Calculations on Sc8GeAs3Se4 (R-3m, #166) with r2SCAN meta-GGA yield an average Sc Bader charge of 1.64 e, an average Ge Bader charge of -1.93 e, an average As Bader charge of -1.81 e and an average Se Bader charge of -1.45 e.
Calculations on BaPdZnIn2 (P4/nmm) with r2SCAN meta-GGA yield a spectral width of the hyperbolic regime of 0.00 eV and a mean ε2 over 800–2500 nm (interband only, no Drude term) of 40.
Calculations on europium silver titanium oxide (EuAgTiO4) (Pbcm, #57) with HSE06 hybrid DFT yield a theoretical band gap of 3.00 eV.
Calculations on the Sr-Pd-Cu-Sn compound Sr2PdCu3Sn4 (P-4m2, #115) with r2SCAN meta-GGA yield a plasma energy of 5.12 eV, an rms electron group velocity at E_F of 7.38 ×10⁵ m/s, a ρλ of 14.4 ×10⁻¹⁶ Ω m², a min. plasma freq. of 3.19 eV, a Drude plasma energy (maximum over directions) of 5.85 eV and a ρλ along the most favorable axis of 11.2 ×10⁻¹⁶ Ω m².
With r2SCAN meta-GGA, we obtain for Y2PtAgAl4 (Amm2) a ΔE_f of -0.75 eV per atom.
With r2SCAN meta-GGA, we obtain for Sr2InReN4 (P-1) a mean atoms-in-molecules (AIM) basin volume for Sr of 18.3 Å3, a mean atoms-in-molecules (AIM) basin volume for In of 27.4 Å3, a mean atoms-in-molecules (AIM) basin volume for Re of 13.0 Å3 and a mean atoms-in-molecules (AIM) basin volume for N of 17.3 Å3.
With r2SCAN meta-GGA, we obtain for the Nb-Zn-Ga-Al compound NbZnGaAl (I-4m2, #119) a bulk modulus B_0 of 133 GPa.
Calculations on LaYCo6 (R3m) with HSE06 hybrid DFT yield a theoretical band gap of 0.00 eV.
With r2SCAN meta-GGA, we obtain for Ca8Pd3Pt2 (Cmmm) a theoretical band gap of 0.00 eV.
Calculations on the Ti-Co-Sn compound TiCo2Sn2 (Pmmn, #59) with r2SCAN meta-GGA yield a bulk modulus B_0 of 136 GPa.
Calculations on Sc3Ni2Ga7 (Cmmm) with r2SCAN meta-GGA yield a density of states at the Fermi level of 0.45 per eV per atom.
With r2SCAN meta-GGA, we obtain for the Ba-Mg-Pt compound Ba2MgPt2 (Ibam, #72) an abs(C_Q) for Mg of 6.90 MHz and a maximum magnesium nuclear quadrupole resonance (NQR) frequency of 2.05 MHz.